Simulation summary

At the transition-state theory on optB88-vdW//r²SCAN+rVV10 level, the reaction [CH2O3S]H* + RuO4 → [CH2O3S]ORuO2(OH)* at a full inhibitor layer of methanesulfonic acid (bound by MeSO3H + OH* → CH3SO3* + H2O; 3.4 per nm²), less one molecule per cell, on OH-terminated amorphous SiO2 (4.1 OH nm⁻²) (1.45 nm² supercell, gas pressure 10 Pa) (remark: not checked against measurements; an unconfirmed saddle; one patch of a glass that a learned potential made; the slab has a lower form; with estimated vibrations) shows a Arrhenius activation energy of the reaction from the adsorbed state (250 °C) of 1.43 eV, a log10 of the rate constant of the reaction from the adsorbed state in s⁻¹ (250 °C) of -2.2, a log10 of the reverse rate constant in s⁻¹ (250 °C) of -1.6 and a log10 of the reaction probability per collision (250 °C) of -12.2.
According to transition-state theory on optB88-vdW//r²SCAN+rVV10, the reaction [C6H5S]* + Mo(CO)6 → [C6H5S]Mo(CO)5* + CO at a full inhibitor layer of benzenethiol (bound by PhSH + NH2* → C6H5S* + NH3; 3.4 per nm²) on amorphous Si3N4 with 4.3 NH2 and 4.3 NH per nm² (1.16 nm² cell, gas at 10 Pa) (remark: not checked against measurements; an unconfirmed saddle; its edge-sharing tetrahedra may be unusually reactive; one patch of a glass that a learned potential made; the slab has a lower form; with estimated vibrations) has a Arrhenius activation energy of the reaction from the adsorbed state (250 °C) of 2.63 eV, a log10 of the rate constant of the reaction from the adsorbed state in s⁻¹ (250 °C) of -13.2, a log10 of the reverse rate constant in s⁻¹ (250 °C) of 6.7 and a log10 of the reaction probability per collision (250 °C) of -25.1.
At the transition-state theory on r²SCAN+rVV10 level, the reaction HfCl4 → HfCl3* + Cl* at a full inhibitor layer of methanesulfonic acid (bound by MeSO3H → CH3SO3* + ½ H2; 5.4 per nm²) on pristine Cu(111) (1.48 nm² supercell, gas pressure 10 Pa) (remark: not checked against measurements; an inhibitor lifts off the surface, over an unknown barrier; from a constrained structure, not a true saddle; includes a rearrangement of the surface; the inhibitors move aside, over an unknown barrier; the reference layer relaxed to a lower form; the top may be a constrained point on the way into the layer; with estimated vibrations) shows a Arrhenius activation energy of the reaction from the adsorbed state (250 °C) of 0.50 eV, a log10 of the prefactor of the reaction from the adsorbed state in s⁻¹ (250 °C) of 13.5, a log10 of the rate constant of the reaction from the adsorbed state in s⁻¹ (250 °C) of 8.7, a log10 of the reverse rate constant in s⁻¹ (250 °C) of -1.9 and a log10 of the reaction probability per collision (250 °C) of 0.0.
At the transition-state theory on r²SCAN+rVV10 level, the reaction C4H9S* + H2O → BuSH + OH* at a full inhibitor layer of butanethiol (bound by BuSH → C4H9S* + ½ H2; 5.7 per nm²) on pristine Ru(0001) (1.57 nm² supercell, gas pressure 10 Pa) (remark: this method missed its lab check on layers' densities and losses; a higher saddle may lie on the way) shows a Arrhenius activation energy of the reaction from the adsorbed state (250 °C) of 1.07 eV, a log10 of the prefactor of the reaction from the adsorbed state in s⁻¹ (250 °C) of 11.6, a log10 of the rate constant of the reaction from the adsorbed state in s⁻¹ (250 °C) of 1.3, a log10 of the reverse rate constant in s⁻¹ (250 °C) of 12.4 and a log10 of the reaction probability per collision (250 °C) of -17.6.
According to transition-state theory on HSE06-D3(BJ)//r²SCAN+rVV10, the reaction O-H* + Mo(PhEt)2 → O-Mo(PhEt)(PhEt·H)* (Mo(PhEt)2 = bis(ethylbenzene)molybdenum) at a full inhibitor layer of (dimethylamino)trimethylsilane (bound by SiMe3(NMe2) + H* → SiC3H9* + C2H7N; 2.7 per nm²), less one molecule per cell, on OH-terminated amorphous Al2O3 (7.2 OH nm⁻²) (1.11 nm² supercell, gas pressure 10 Pa) (remark: not checked against measurements; crowded by its periodic images; one patch of a glass that a learned potential made; the slab has a lower form; with estimated vibrations) has a Arrhenius activation energy of the reaction from the adsorbed state (250 °C) of 1.88 eV, a log10 of the rate constant of the reaction from the adsorbed state in s⁻¹ (250 °C) of -5.9 and a log10 of the forward rate per site in s⁻¹, ignoring the reverse reaction (250 °C) of -11.1.
According to transition-state theory on r²SCAN+rVV10, the reaction MoCp2H2 → MoH(C5H5)2* + H* (MoCp2H2 = bis(cyclopentadienyl)dihydridomolybdenum) at a full inhibitor layer of aniline (bound by aniline → C6H6N* + ½ H2; 2.6 per nm²), less one molecule per cell, on pristine Mo(110) (1.54 nm² supercell, gas pressure 10 Pa) (remark: not checked against measurements; with estimated vibrations) has a Arrhenius activation energy of the reaction from the adsorbed state (250 °C) of 0.29 eV, a log10 of the prefactor of the reaction from the adsorbed state in s⁻¹ (250 °C) of 13.1, a log10 of the rate constant of the reaction from the adsorbed state in s⁻¹ (250 °C) of 10.3, a log10 of the reverse rate constant in s⁻¹ (250 °C) of 6.8 and a log10 of the reaction probability per collision (250 °C) of 0.0.
At the transition-state theory on HSE06-D3(BJ)//r²SCAN+rVV10 level, the reaction [C2H5O]* + Ru(tmm)(CO)3 → [C2H5O]Ru(tmm)(CO)2* + CO (Ru(tmm)(CO)3 = tricarbonyl(trimethylenemethane)ruthenium) at a full inhibitor layer of ethanol (bound by EtOH + OH* → C2H5O* + H2O; 5.6 per nm²) on Cu2O(100) with 5.6 bridging OH per nm² (a model of copper's native oxide) (1.43 nm² cell, gas at 10 Pa) (remark: not checked against measurements; from a constrained structure, not a true saddle; with estimated vibrations) shows a Arrhenius activation energy of the reaction from the adsorbed state (250 °C) of 4.43 eV, a log10 of the rate constant of the reaction from the adsorbed state in s⁻¹ (250 °C) of -29.8 and a log10 of the reaction probability per collision (250 °C) of -44.3.
At the transition-state theory on optB88-vdW//r²SCAN+rVV10 level, the reaction O-H* + Ti(NMe2)4 → O-Ti(NMe2)3* + HNMe2 (Ti(NMe2)4 = tetrakis(dimethylamido)titanium) at a full inhibitor layer of bis(dimethylamino)dimethylsilane (bound by SiMe2(NMe2)2 + H* → SiC4H12N* + C2H7N; 2.0 per nm²) on OH-terminated amorphous TiO2 (4.1 OH nm⁻²) (1.46 nm² supercell, gas pressure 10 Pa) (remark: not checked against measurements; one patch of a glass that a learned potential made; with estimated vibrations) shows a Arrhenius activation energy of the reaction from the adsorbed state (250 °C) of 0.48 eV, a log10 of the rate constant of the reaction from the adsorbed state in s⁻¹ (250 °C) of 4.3, a log10 of the reverse rate constant in s⁻¹ (250 °C) of 11.0 and a log10 of the reaction probability per collision (250 °C) of -4.5.